[RPBE//r2SCAN+rVV10] Cl-covered Si(111), reaction GeCl2(g) + Cl* → GeCl3* (insertion in a surface bond) at a surface Si atom, 1.15 nm² cell (remark: not checked against measurements): ΔE_ads of the pre-reaction complex (negative when bound) = 0.14 eV, ΔE_rxn (separated reactants → product) = 1.45 eV
[HSE06-D3(BJ)//r2SCAN+rVV10] amorphous SiO2 with an areal OH density of 4.1 groups/nm², reaction O-H* + SiPh(OMe)3 → O-Si(OMe)3* + C6H6 (first ligand exchange), 1.45 nm² cell (remark: not checked against measurements; one patch of a glass that a learned potential made): adsorption energy of the reactant before it reacts (negative values mean binding) = -1.62 eV, overall reaction energy, from separated reactants to separated products = -2.02 eV, E(separated products, best site found) − E(separated reactants) = -2.09 eV, pre-desorption reaction energy, from separated reactants to adsorbed products = -2.28 eV, energy of desorption of the gaseous product = 0.26 eV